Calculated properties

1T-SnS₂ (monolayer, free-standing), defect: N adatom was studied in r2SCAN+rVV10 (remark: the same atoms are lower as another defect; not checked against measurements), where its ΔH_f(q = 0) vs N₂ gas equals 2.69 eV.
Within PBEsol + Landauer transport, Mo_Al substitution at the Σ3 (112)[1-10] STGB in CsCl-type NiAl (boundary loaded with 1.24 solute atoms per nm²) (remark: the same calculation in r2SCAN missed its lab check on pure metals' clean boundaries; may not be converged) is found to have a Δγ_GB (specific resistance change from the clean GB) of 0.314 fΩ m², a RA product of 0.594 fΩ m², a 1 − T̄ (T̄ = mean electron transmission probability) of 38.4 % and a Landauer conductance per unit area of 0.6467 ×10¹⁵ S/m².
An O atom (bonded to 1 In, 2 Ga and 1 Zn; 2.86 Å from the defect) at interstitial H (charge -1; as H on metal; nearest metals Ga at 1.6 Å, Zn at 1.8 Å, Zn at 2.9 Å, Ga at 3.1 Å and Zn at 3.5 Å) in non-crystalline InGaZnO₄ was studied in HSE06 on r2SCAN geometries (remark: such values missed their lab check; a learned potential made the glass; usually not the lowest form at this charge; includes a lasting rearrangement of the glass), where its nuclear quadrupole coupling constant C_Q of ¹⁷O equals -2.52 MHz.
An O atom (bonded to 1 In, 1 Ga and 1 Zn at 1.84 to 2.12 Å) (the higher in coupling of 2 such) in amorphous phase of In-Ga-Zn-O with 2:1:1 cation stoichiometry (non-defective cell, melt-quench realization 5) was studied in DFT-r2SCAN (remark: such values missed their lab check; a learned potential made the glass), where its nuclear quadrupole coupling constant C_Q of ¹⁷O equals 5.68 MHz and its EFG asymmetry parameter η equals 0.76.
Within rev-vdW-DF2 on r2SCAN+rVV10 geometries, one Zr atom on free-standing graphene with a six-atom hole (one ring) whose 6 rim atoms each carry one H (remark: the same calculation in r2SCAN+rVV10 missed its lab check) is found to have a penetration transition-state energy vs. free atom of -1.74 eV and an energy at the through-sheet saddle point with respect to an adatom on the defect-free sheet of 0.41 eV.
Within DFT-r2SCAN, the B_C-B_C complex in 3C-SiC [F-43m, #216] (energetically preferred configuration in each charge state) (remark: one charge would lose its carrier to a band; not checked against measurements) is found to have an E(0/+1) - E_VBM of -0.04 eV, a pressure coefficient of ε(+1/0) − E_V of 0 meV/GPa and a d(E_C − E_T)/dp, +1/0 level of -3 meV/GPa.
Within LAK + defect scattering theory, vanadium replacing silicon in cubic CoSi₂ [Fm-3m, #225] (remark: not checked against measurements) is found to have a dρ_0/dc (c → 0) of 9.62 μΩ cm per at.%.
Within r2SCAN on HSE06 geometries, a Ga_Si center in alpha-quartz SiO₂ (charge +1, spin 1, about C1 symmetry, nucleus: Si with 4 O at 1.58 to 1.69 Å, 1.69 Å from the atom with the most spin, the higher in isotropic coupling's size of 2 such) (remark: HSE06, which gave the structure, may spread the hole too far) is found to have an atomic spin population (Voronoi partitioning) of -0.015 electrons.
N on O's site next to a vacancy of O in HfSiO4 [I41/amd] (charge +2, spin 1/2, about Cs symmetry, nucleus: O with 1 Si at 1.63 Å and 2 Hf at 2.13 to 2.28 Å, 2.9 Å from the atom with the most spin, mean of 2 alike) was studied in r2SCAN on HSE06 geometries, where its e²qQ/h for ¹⁷O equals -2.95 MHz and its atomic spin population (Voronoi partitioning) equals 0.012 electrons.
An Ag_Al center in α-Al₂O₃ (energetically preferred configuration in each charge state) was studied in DD-r2SCAN (remark: the supercell may bias an open shell's anisotropy; not checked against measurements), where its biaxial strain coefficient of the formation energy ((001) plane, tensile strain positive) in charge state -1, Fermi energy at the valence-band maximum equals -429 meV/%, its lowest slope of formation energy vs. tensile strain among defect orientations, uniaxial stress along [100], charge -1, Fermi level at the valence band maximum equals -182 meV/% and its maximum strain derivative of the defect formation energy over orientations, uniaxial tension along [100], charge state -1, Fermi level at the VBM equals -124 meV/%.
The reaction C4H9S* + H* → BuSH at a full inhibitor layer of butanethiol (bound by BuSH + OH* → C4H9S* + H2O; 2.7 per nm²) on amorphous TiO₂ surface with an OH density of 4.1 nm⁻² (1.46 nm² supercell) was studied in transition-state theory on r2SCAN+rVV10 (remark: this method missed its lab check on layers' densities and losses; a higher saddle may lie on the way; one patch of a glass that a learned potential made; the reference surface relaxed to a lower form), where its Arrhenius E_a,fwd at 250 °C equals 0.74 eV, its forward log10 A (A in s⁻¹, 250 °C) equals 12.7, its 250 °C rate constant in the forward direction, as log10(k/s⁻¹) equals 5.6 and its log10 of the backward rate constant (s⁻¹) at 250 °C equals 2.2.
Within ωB97M-V//ωB97X-D3(BJ), gaseous Rh(cyclo[C(CHCH3)CHCHCHCH])(chd) (chd: 1,3-cyclohexadiene) is found to have a 2S+1 (ground state) of 2.
Hf₀.₅Zr₀.₅O₂ with the monoclinic P21/c structure, Er acceptors on 12.5% of the cation sublattice, O-site vacancies (3.12%) providing charge compensation (fully relaxed Hf₁₄Zr₁₄Er₄O₆₂ supercell, one special quasi-random structure) was studied in DFT-PBEsol (remark: not checked against measurements), where its energy referenced to the polar Pca21 structure equals -30.1 meV per formula unit.
Within transition-state theory on r2SCAN+rVV10, the reaction MoCp2H2 → MoH(C5H5)2* + H* (MoCp2H2 = bis(cyclopentadienyl)dihydridomolybdenum) on bare Pt(111) (1.07 nm² cell, gas at 10 Pa) (remark: this method missed its lab check on sticking probabilities; assumes that the H is carried off; its electronic state is in doubt; the adsorbed molecule has a nearly broken bond; with estimated vibrations) is found to have a log10 of the net rate per site in s⁻¹ at 150 °C, ignoring competing reactions of 1.5, a log10 of the net rate per site in s⁻¹ at 250 °C, ignoring competing reactions of 3.7, a log10 of the net rate per site in s⁻¹ at 350 °C, ignoring competing reactions of 4.1 and a log10 of the net rate per site in s⁻¹ at 450 °C, ignoring competing reactions of 4.1.
Within DFT-HSE06, Al on Hf's site in a stack of monoclinic HfO₂(001) between TaN(001) electrodes (3.2 Å from the electrode's outer plane at interface 1, in the monoclinic HfO2, at a site bonded to 1 N + 6 O, 7.5×10¹³ per cm²) (remark: one site in one model; the defect moves or rebonds away from this site; includes another atom's leaving its site; a hybrid's energy for a metal is a doubtful reference; not checked against measurements) is found to have a defect formation energy, Fermi level at that of the electrode, fcc Al and hcp Hf references of 1.60 eV.
Within r2SCAN+rVV10, wurtzite GaN with Ca on 8.33% of the cation sites and Hf on 8.33% of the cation sites ((0001) film at 0% biaxial strain, one quasi-random Ga40Ca4Hf4N48 cell) (remark: not checked against measurements) is found to have a square of the thickness-mode electromechanical coupling factor k_t of 3.8 %.